Computed values

Q: What does PBEsol on r2SCAN geometries give for amorphous Ir45Ta55 with one Ta atom replaced by Nb (site-averaged) (remark: the same calculation in r2SCAN missed its lab check; a learned potential made the glass; only 2 sites gave a value; sites were chosen for an easy hop of the host's atom)?
A: The Q − Q_self for the vacancy hop, with Ta as the self-diffusing atom (barrier difference less binding) is -0.13 eV.